Simulation summary

r2SCAN meta-GGA predicts that FeVO2F4 (P3_1) has a net magnetic moment of 0.21 μB per atom.

DFT (PBE) gives Ni3PSn2Cl (R3m) (+2% [11-20] uniaxial strain, lateral dimensions fixed) a density of states within about 0.2 eV of the Fermi level of 0.494 states/eV per atom, an energy relative to the unstrained cell of 1.821 meV/atom and a uniaxial stress, positive in tension of 1.824 GPa.